DFT results

| Compound | Space group | Functional | Result |
|---|---|---|---|
| BiFe2GaO6 | C2/c | r²SCAN+U | principal component of the electric field gradient at the bismuth site 31.1 ×10²¹ V/m²; η of the EFG at Bi 0.10; magnitude of e²qQ/h at the Bi site 317 MHz; frequency of the uppermost Bi NQR line 52.8 MHz; principal component of the electric field gradient at the iron site 2.59 ×10²¹ V/m²; η of the EFG at Fe 0.58 |
| CaAu6Sb2 | C2/m | r2SCAN | principal component of the electric field gradient at the calcium site 1.69 ×10²¹ V/m²; η of the EFG at Ca 0.82; magnitude of e²qQ/h at the Ca site 1.67 MHz; frequency of the uppermost Ca NQR line 0.331 MHz; principal component of the electric field gradient at the antimony site 9.24 ×10²¹ V/m²; η of the EFG at Sb 0.83 |